r²SCAN run on NaNbO3 (R3m) finished: theoretical electronic band gap = 2.85 eV [experimental value: NaNbO3 (Pbcm): band gap 3.48 eV]
M08-SO run on Ag₂ZrCl₆ (R-3), -1% biaxial strain in the (0001) plane finished: theoretical electronic band gap = 6.90 eV
GGA-PBEsol run on V₄GaPb (P4/mmm) finished: theoretical electronic band gap = 0.00 eV
sX-LDA run on PbSe₂ (I4/mcm), -1.5% uniaxial strain along [100] finished: theoretical electronic band gap = 0.00 eV